Computed values

formula & symmetry & theory & result \\
\hline
tetragonal CaRh4P3 & P4/mmm & DFT (r2SCAN) & crystallographic density D_x 7.56 g cm⁻³; energy above the lowest-energy combination of other phases 5 meV/atom; atomization energy per atom 5.25 eV per atom; D(E_F) 0.35 per eV per atom \\
rhombohedral ordered Mg0.5Zn0.5TiO3 & R3 & DFT (r2SCAN) & formation energy per atom -2.92 eV per atom \\